{"formula": "magnesium cadmium telluride (MgCd3Te4)", "sg": "P-43m, #215", "case": "neutral missing Mg atom, magnesium chemical potential at its upper limit", "xc": "r²SCAN+rVV10", "energy of formation [eV]": 4.02}
{"formula": "(100)-oriented intermetallic La3Mg4Zn4 surface", "sg": "Immm, #71", "case": "top layer La3Mg4Zn4, then La3Mg4Zn4", "xc": "r²SCAN", "displacement of surface magnesium atoms away from the middle of the slab [angstrom]": -0.08, "displacement of surface zinc atoms away from the middle of the slab [angstrom]": -0.16}
{"formula": "AgGa0.733Rh0.267O2", "sg": "R-3m, #166", "case": "disordered solid solution", "xc": "r²SCAN", "E_f [eV/atom]": -1.24}
{"formula": "(100)-oriented intermetallic K2SnBi surface", "sg": "Pbcm, #57", "case": "top layer K, then Bi", "xc": "r²SCAN+rVV10", "directionally averaged tensile surface stress [N/m]": 0.5}